Computed values

When a (001)-oriented slab of Pt₃AgCu₈ (≈13-Å-thick layer, film plane {111} in the underlying cubic frame, outermost Cu exchanged for Co) is calculated with r2SCAN, the largest spin moment on one atom is 2.188 μB. When monoclinic In₃Ga₃SeTe₅ (Cm) is calculated with PET-OMAD-S+D3(BJ) (machine-learned potential), the shear modulus (Hill average) is 14.80 GPa, the Young's modulus (Hill average) is 37.76 GPa and the Poisson's ratio (Hill average) is 0.276. We ran r2SCAN on orthorhombic dinickel boride (001) (Pnma) (6.2 Å slab) and found that its work function is 4.82 eV. When the (100) surface of BaPd2GeAs (I4/mmm) (6.6 Å film) is calculated with r2SCAN, the work function is 3.61 eV. We ran rVV10 on a sheet of Sn2TeSe6 (C2/m) (1 layer) and found that its ionization potential is 5.85 eV. We ran optPBE-vdW on Zr4Zn2ON (Amm2) and found that its density of states within about 0.4 eV of the Fermi level is 0.531 states/eV per atom and its energy of mixing from Zr2ZnO and Zr2ZnN in the Cmcm structure is 0.950 meV/atom. When a zirconium atom occupying an yttrium lattice site in hexagonal YPdSn (P6̄2m) (doped with 16.7% zirconium) is calculated with mBEEF, the density of states within about 0.4 eV of the Fermi level is 0.359 states/eV per atom. We ran HSE06 on monoclinic TiCr₂Te₅S (Cm) and found that its calculated band gap is 0.00 eV. When AsTe (C2/m) is calculated with rVV10, the volume is 28.4 Å³/atom. When rhombohedral ordered GeS₀.₅Se₀.₂₅Te₀.₂₅ (112̄0) (R3m) (3.9 Å slab) is calculated with PBEsol, the ionization potential is 4.98 eV. We ran HSE06 on monoclinic SnSi₂Ge₃ (Pm) (remark: doubtful: it includes the strain energy of another functional's geometry) and found that its formation energy is 0.06 eV/atom. When the (10-10) surface of CoPdSb2 (P-3m1) (13.7 Å film) is calculated with PBEsol, the density of states within about 0.2 eV of the Fermi level is 0.639 states/eV per atom.